## MnBi₂Te₄, neutral bismuth antisite on the manganese site in a sheet, 28-atom cell, from the pure elements
PET-OMat-S+D3(BJ) (machine-learned potential) results
formation energy E_f: 0.44 eV

## W₃MoB₈ (P3m1)
optB88-vdW results
near-Fermi-level density of states (DOS, window half-width ≈ 0.4 eV): 0.284 states/eV per atom

## Li3Al2GaO6 (C2/m), (010) surface, 4.3 Å film
DFT-PBEsol results
electron affinity (EA): 3.02 eV

## NaS (P31m), neutral vacancy on the sulfur sublattice (site 2 of 2), 36-atom cell, S-rich
DFT-PBEsol results
formation energy E_f: 0.64 eV

## naquite (FeSi), (001) surface, 4.5 Å film
DFT-PBE results
remark: doubtful
electron affinity (EA): 4.57 eV

## SrHfNi2Sb2 (R3m), neutral Sb-on-Hf antisite, 24-atom cell
DFT-PBE results
near-Fermi-level density of states (DOS, window half-width ≈ 0.4 eV): 0.283 states/eV per atom

## InGa₂Al₂As₅ (Cm), zinc dopant on a gallium site (site 1 of 2), 1 in 6
DFT (LDA) results
remark: doubtful: it includes the strain energy of another functional's geometry
substitution energy E_sub: 0.58 eV

## polar orthorhombic ZrO₂(100), 10.5 Å film
PBE0@PBE results
remark: doubtful: a label or description may not fit the structure that was computed
calculated band gap E_g: 6.21 eV
experimental value: ZrO2 (phase not stated): band gap 5.8 eV (gate oxide)

## FeB-type TiSi(100), 9.7 Å film
DFT-PBEsol results
surface energy γ: 2.61 J m⁻²

## MoPt₂(001) (Immm), 12.4 Å film
MEAM (force field) results
surface energy γ: 2.66 J m⁻²

## K4ZnP2 (R-3m), (11-20) surface, 13.9 Å film
DFT-r2SCAN results
surface energy γ: 0.35 J m⁻²

## GeSe₂(110) (I-42d), 8.5 Å film
DFT-PBE results
VBM depth below vacuum: 6.11 eV

## SnSi₂ (I4₁/amd)
DFT-r2SCAN results
calculated band gap E_g: 0.00 eV

## Hf₂GeN₂O₃ (Cmc2₁)
DFT (LDA) results
remark: doubtful: it includes the strain energy of another functional's geometry
heat of formation: -2.40 eV per atom

## oldhamite (CaS), (001) surface, 11.3 Å film
DFT-PBEsol results
mean nearest-neighbour distance: 2.790 Å
height difference between the highest and lowest nuclei in the film: 8.518 Å
shortest interatomic contact: 2.760 Å

## Fe₂Co(010) (Fmmm), 6.0 Å film
PET-OMat-S (machine-learned potential) results
surface energy γ: 2.40 J m⁻²

## Rb₂TeSe₄ (C2/m)
SevenNet-0 (machine-learned potential) results
V/N: 35.0 Å³/atom

## GeSi₅N₈ (Pm)
DFT-HSE06 results
calculated largest E_g near the Fermi energy: 5.671 eV
calculated HOMO-LUMO gap: 5.671 eV

## Hf3TaSSe7 (Cm), sheet, 1 layer
DFT-PBE results
remark: doubtful: it includes the strain energy of another functional's geometry
heat of formation: -1.21 eV per atom

## InGa₂Al₂As₂P₃ (Cm)
WC results
hole effective mass (harmonic mean over directions): 0.187 mₑ

## SbTiNbO₆ (P-1), nitrogen dopant on an oxygen site (site 4 of 6), 8.33% N
DFT-r2SCAN results
M_tot per cell: 1 μB

## WTeS (C2/m), two-dimensional crystal, 2 layers
PBE+D3(BJ) results
calculated min. direct gap: 1.130 eV

## LiFeAs(100) (P4/nmm), 9.3 Å film
DFT (LDA) results
remark: doubtful
E_vac − E_F: 4.41 eV

## Li₁₆Nb₂N₈O (R-3), neutral vacancy on the nitrogen sublattice (site 1 of 2), 27-atom cell
LAK results
remark: doubtful
M_tot per cell: 1 μB